amorphous HfO2 with 6.7 OH per nm², then modified (added HCl: 5.0 per nm²), recoil ejection of HfCl2 from the surface, kick along the outward normal to the group HfCl2 as a whole, which has 4 Hf-O and 1 Hf-Cl bonds to the surface and whose Hf lies 1.85 Å below the highest atom, 1.19 nm² cell at 0 K, one trajectory after a recoil of 7.127 eV, the departing fragment being the kicked atoms with any ligands that hung on them, less any that have broken away | r2SCAN molecular dynamics (remark: may be off, as the trajectory didn't conserve energy well; a learned potential made the glass) | F_max, restoring force on the departing fragment 5.35 eV/Å | Δz at F_max for the departing fragment 0.64 Å
(110) face of zinc-blende ZnS covered with one H2S per outermost zinc atom, with one in three molecules dissociated into SH and H, gain peak (mostly the S-H stretch of hydrogen-bonded SH2 bonded to Zn) in the infrared difference spectrum (after less before, reacting groups only, field normal to the surface, 20 cm-1 line width) of the step S-H* + HfCl4 → S-HfCl3* + HCl, 1.2 nm² cell | r2SCAN+rVV10 (remark: not checked against measurements; the product may have lower forms) | increase in infrared intensity per cell (equivalent single line of the same height) 31 km/mol
α-cristobalite SiO2(101) surface with 4.9 single silanol groups/nm², reaction O-SiH2I* + O → O-SiHI* + OH (hydrogen abstraction by a radical; following O-H* + SiH2I2 → O-SiH2I* + HI; the grafted Si is bonded to one O of the surface), 1.63 nm² cell | HSE06-D3(BJ)//r2SCAN+rVV10 (remark: not checked against measurements; a spin crossing wasn't calculated; a structure isn't fully relaxed; no saddle was found) | overall barrier height including desorption, max(Ej − Ei) over all states i and later states j 0.34 eV
the reaction RuOF4* → RuF4* + O* on Ru(0001) precovered with 23.6 B per nm², 1.02 nm² cell | harmonic transition-state theory on r2SCAN+rVV10//rev-vdW-DF2 (remark: the same calculation in rev-vdW-DF2 missed its lab check on clean surfaces' barriers; the layer has a lower arrangement that the search missed; the surface itself rearranges; the layer rearranges into a higher form than its reference, and a lower one may exist; the search may have missed a lower arrangement of the layer; may be too fast, as any rise to the separated fragments isn't counted; further bonds break past the saddle) | log10 of the reactive sticking coefficient at 300 °C 0.0
Mg-substituted m-phase HfO2 (P21/c) with a Mg cation fraction of 6.25% and a compensating O-vacancy fraction of 3.12%, clamped to the polar phase's (111) plane at -2% biaxial strain, in its own lowest orientation, one quasi-random Hf30Mg2O62 cell | r2SCAN+rVV10 (remark: not checked against measurements; the monoclinic phase is strongly distorted) | computed Eg (counting any defect levels) 4.46 eV
unfunctionalized MgO(100), ordered monolayer of the thiol C6H6S (R-SH → RS* + H*, R = phenyl, H* on a surface anion), 3.79 molecules per nm², 2 per cell | r2SCAN+rVV10 on rev-vdW-DF2 geometries (remark: not checked against measurements; protons moved, so the layer isn't quite the equation's product) | energy of reaction per attached molecule starting from the unfunctionalised substrate and the gas (negative if downhill) -0.98 eV
clean Si(001)-2x1, reaction SiH2Cl2(g) → SiHCl2* + H* (dissociative adsorption) at the two atoms of one dimer (bare Si and bare Si), 2.36 nm² cell | rev-vdW-DF2//r2SCAN+rVV10 (remark: not checked against measurements) | reactant adsorption energy (negative if bound) -0.49 eV
O interstitial defect near the interface between SiO2 and the underlying Si3N4, 1.5 Å into the amorphous Si3N4 from interface 2, bonded to 3 Si at charge +2, bonded to 2 Si at charge -2 | TASK (remark: one site in one model; one charge is only metastable; the glass itself may hold the carrier; includes a wider rearrangement of the stack; the defect moves or rebonds away from this site; the same calculation in HSE06 missed its lab check) | trap energy ET − EV for the +2/+1 transition, with respect to the a-Si3N4 valence band -0.64 eV | trap energy ET − EV for the +1/0 transition, with respect to the a-Si3N4 valence band -0.26 eV
reaction SiHN(CH3)2* → N(CH3)2* + SiH* on Mo/Si-terminated tetragonal MoSi2(110) | harmonic transition-state theory on optB88-vdW//rev-vdW-DF2 (remark: the same calculation in rev-vdW-DF2 missed its lab check on barriers) | log10 of the forward rate constant in s⁻¹ at 200 °C 7.1 | log10 of the forward rate constant in s⁻¹ at 300 °C 8.3 | log10 of the forward rate constant in s⁻¹ at 400 °C 9.1 | log10 of the reverse rate constant in s⁻¹ at 300 °C, per site at unit coverages 7.2
amorphous gallium-zinc oxide (5:1 Ga:Zn), O atom (bonded to 3 Ga at 1.80 to 2.01 Å) (the higher in coupling of 2 such), defect-free, quenched sample 6 | HSE06 on r2SCAN geometries (remark: such values missed their lab check; a learned potential made the glass) | ¹⁷O C_Q 5.94 MHz
monolayer MoTe2 with an adsorbed Sn_5 cluster, unreacted with the surface | DFT-PBEsol (remark: the same calculation in r2SCAN+rVV10 missed its lab check) | heaped or upright minus flat-lying energy difference -0.72 eV
2H-AlN, Ge–vacancy complex (GeAl–VAl), charge -1, spin 1/2, about Cs symmetry, nucleus: Al with 4 N at 1.87 to 1.91 Å, 1.87 Å from the atom with the most spin | PBEsol on HSE06 geometries (remark: the isotropic part lacks core polarization) | ²⁷Al isotropic hyperfine coupling constant -20.4 MHz | b(²⁷Al) = (A∥ − A_iso)/2 0.88 MHz
amorphous gallium-zinc oxide (2:1 Ga:Zn), O atom (of those within 4 Å) whose 1s level changes most at an O vacancy (charge +2) | HSE06 ΔSCF on r2SCAN geometries (remark: not checked against measurements; a learned potential made the glass; some sites include a lasting rearrangement of the glass) | site-to-site variation (1σ) in the O 1s core-level shift across 34 sites 0.52 eV
bare cubic TaN(100), distorted, surface Ta atom (bonded to 5 N and H, and to C of the adsorbate; 0.7 Å below the adsorbate-free surface's top heavy atom; one of 2 alike) beside intact adsorbed InMe3, coverage 0.65 per nm² | r2SCAN ΔSCF on r2SCAN+rVV10 geometries (remark: its lab check passed, but had no case like this; the thin slab distorts; the surface is metastable, as it has a lower form; the slab is probably too thin, so it may be 0.4 eV off; at best metastable, as a reacted form is lower) | ΔEB(Ta 4f7/2) relative to the substrate line -0.05 eV | ΔBE_initial(Ta 4f7/2) vs. substrate peak -0.12 eV | core-hole screening contribution to the Ta 4f7/2 BE shift relative to the substrate signal 0.07 eV
a-In–Ga–Zn–O with cation ratio In:Ga:Zn = 10:1:1, hydroxyl's O at interstitial H (charge -1; with two electrons trapped on metals) | LAK on r2SCAN geometries (remark: such values missed their lab check; a learned potential made the glass; most sites may ionize in a larger cell; some sites aren't minima in HSE06; most sites include a lasting rearrangement of the glass; most sites are probably less stable than at charge +1) | mean absolute ¹⁷O NQCC (C_Q) for the 8 sites with a first coordination shell of 2 In and 1 Zn 5.78 MHz | mean ¹⁷O abs(C_Q), 10 sites bonded to 3 In 5.71 MHz
unsupported (112) nanosheet comprising 8 cationic layers of t-ZrO2 (P42/nmc), indexed on a 3.6 × 3.6 × 5.2 Å cell, bare | r2SCAN+rVV10 (remark: not checked against measurements; it may have no barrier to the lower form; only metastable) | relative energy (vs. this slab's lowest-energy structure found) 30 meV per cation
a-In–Ga–Zn–O with cation ratio In:Ga:Zn = 1:2:1, Zn atom (with a share of the trapped electrons; neighbours O at 1.92, 2.07 and 2.34 Å; nearest metal In at 2.53 Å; 4.04 Å from the defect) at interstitial H (charge -1; as a hydroxyl; nearest metals Zn at 2.3 Å, Zn at 2.4 Å, Ga at 2.6 Å, Zn at 2.8 Å and Ga at 3.1 Å) | DFT (r2SCAN) (remark: such values missed their lab check; a learned potential made the glass; metals trap two of the electrons, and in HSE06 such forms are almost never as stable as charge +1) | ⁶⁷Zn NMR quadrupolar coupling parameter C_Q 30.1 MHz | quadrupole asymmetry parameter η 0.85
beta-Ga2O3 (C2/m, No. 12), S–vacancy complex (SO–VO), on the O site with 3 Ga neighbours at a mean 1.91 Å and the O site with 3 Ga neighbours at a mean 1.87 Å, net spin 1 μB at charge +1 and 0 μB at charge 0, in a metastable form at charge +1 | hybrid DFT (HSE06) (remark: one charge is never the lowest (negative U)) | (0/+) CTL above the VBM 1.96 eV | (0/+) CTL below the CBM 2.25 eV
Mo (Im-3m, No. 229), randomly distributed Ti_Mo substitutional defects, 6.0 per 100 lattice sites | DFT-PBEsol | typical spacing from one titanium atom to the closest other titanium atom 3.20 Å | typical dNN(Ti→Mo) 2.70 Å | typical spacing from one molybdenum atom to the closest other molybdenum atom 2.69 Å
4H-SiC (P63mc), C on Si's site next to interstitial F, on the hexagonal site of Si, net spin 0 μB at charge +1 and 1 μB at charge 0 | DD-r2SCAN + one-dimensional multiphonon theory with HSE06 coupling (remark: one charge is never the lowest (negative U); other routes probably dominate; such values missed their lab check badly, and real capture can be far faster) | direct non-radiative multiphonon capture cross-section for holes at 300 K, defect initially in charge state 0 5.3e-20 cm²
polar orthorhombic (Pca21) HfO2 with La on 3.12% of the cation sites and V on 3.12% of the cation sites, stress-free, one quasi-random Hf30LaVO64 cell | DFT (r2SCAN) (remark: not checked against measurements) | computed Eg (counting any defect levels) 1.98 eV
amorphous In-Ga-Zn oxide (In:Ga:Zn = 2:1:1), In atom (neighbours O at 2.09, 2.12, 2.18 and 2.24 Å; H at 2.09 Å; nearest metal Zn at 3.11 Å; 2.09 Å from the defect) at an O vacancy with one H 2.0 Å away (charge 0; as H on metal; the missing O was bonded to 2 In and 2 Zn; the metals nearest to the vacant site are In at 2.1 Å, In at 2.2 Å, Zn at 2.2 Å, Zn at 2.4 Å and Zn at 3.4 Å) | HSE06 on r2SCAN geometries (remark: a learned potential made the glass; it may ionize in a larger cell; this form is never the stable one in HSE06) | integrated s spin density within the atom's PAW sphere 0.022 electrons | p-electron spin moment of the atom within its PAW sphere 0.023 electrons | d component of the site-projected spin magnetisation (PAW sphere) 0.007 electrons
ordered Hf0.5Zr0.5O2 (Pc, No. 7), Ta–H complex (Ta_Hf–H_i), net spin 0 μB at charge +2 and 1 μB at charge +1 | DD-r2SCAN (remark: one charge is never the lowest (negative U); the pair isn't bound at some charges; such values missed their lab check) | structural relaxation energy of the q = +2 state from the atomic positions of the q = +1 state 1.00 eV | Huang–Rhys factor for lattice relaxation after the charge-state change +1 → +2, evaluated in charge state +2 18 | energy of the effective phonon mode at charge +2, 1D configuration coordinate for the +2/+1 transition 47 meV | structural relaxation energy of the q = +1 state from the atomic positions of the q = +2 state 0.93 eV | Huang–Rhys factor for lattice relaxation after the charge-state change +2 → +1, evaluated in charge state +1 18 | energy of the effective phonon mode at charge +1, 1D configuration coordinate for the +2/+1 transition 45 meV
rutile TiO2 (P42/mnm, No. 136), Ga–H complex (Ga_Ti–H_i), charge -1, spin 1/2, about C1 symmetry, nucleus: O with 3 Ti at 1.86 to 2.04 Å, 2.04 Å from the atom with the most spin | DD-PBE0 on HSE06 geometries (remark: the sign means little, as η is near 1) | ¹⁷O nuclear quadrupole coupling e²Qq/h 1.27 MHz